RPBE gives Cd₃S₂Se₂Zn (space group P3m1) (remark: doubtful: it includes the strain energy of another functional's geometry) an E_form of -0.59 eV atom⁻¹.
PBEsol gives CoNi₆Pd (space group R3̄m) an E_form of 0.13 eV atom⁻¹.
PBE+D3(BJ) gives Hf3TiS8 (space group P2/m) an E_form of -1.61 eV atom⁻¹.
PBE gives Pr2Pd9Ni12Ge6 (space group Fm-3m) an E_form of -0.30 eV atom⁻¹.
PBEsol gives an atomically thin sheet of HfS₂Se₂Ti an E_form of -1.17 eV atom⁻¹.
vdW-DF-cx predicts that Ag₅Sr (space group P6/mmm) (remark: doubtful: it includes the strain energy of another functional's geometry) has an E_form of -0.17 eV atom⁻¹.
LDA predicts that C₅GeSi₄Sn₂ (space group P3m1) (remark: doubtful: it includes the strain energy of another functional's geometry) has an E_form of 0.18 eV atom⁻¹.
PBEsol predicts that FeNi₃Pt (space group I4mm) (remark: doubtful: it includes the strain energy of another functional's geometry) has an E_form of -0.01 eV atom⁻¹.
PBEsol gives Pt₃Sn₂Zn₃ (space group Pm) an E_form of -0.38 eV atom⁻¹.
SevenNet-l3i5 (machine-learned potential) gives AlN₅Sc₂Y₂ (space group R3m) an E_form of -1.59 eV atom⁻¹.
PET-OMAD-S (machine-learned potential) predicts that In3AlN3Sb (space group Pmm2) has an E_form of 0.00 eV atom⁻¹.
PBE+U predicts that CuGd₃Ni₂Pb₁₂ (space group P6̄2m) has an E_form of -0.04 eV atom⁻¹.
rev-vdW-DF2 gives K2GeAs2 (space group Ibam) (remark: doubtful: it includes the strain energy of another functional's geometry) an E_form of -0.39 eV atom⁻¹.
PET-OMat-S (machine-learned potential) gives PbZn2PAs (space group P4mm) an E_form of -0.04 eV atom⁻¹.
PBE predicts that GeSnTe₂ (space group Imma) has an E_form of -0.16 eV atom⁻¹.
RPBE gives GeNbSiTi (space group Pmmm) (remark: doubtful: it includes the strain energy of another functional's geometry) an E_form of -0.36 eV atom⁻¹.